Computed values

DFT (r2SCAN) predicts that the (100) surface of ScV$_{2}$MoC$_{3}$H [C2/m] has a work function of 3.58 eV.
DFT (r2SCAN) predicts that Sr$_{4}$IrO$_{6}$ [R$\bar{3}$c] has an incompressibility of 106 GPa.
r2SCAN+rVV10 gives RbCu$_{3}$Se$_{2}$ [C2/m] a volume of 20.1 Å³ per atom.
DFT (r2SCAN) predicts that the (21$\bar{3}$1) surface of Rb$_{4}$Hf$_{4}$Ge$_{3}$O$_{16}$ [R3m] has a surface energy γ of 0.62 J m-2.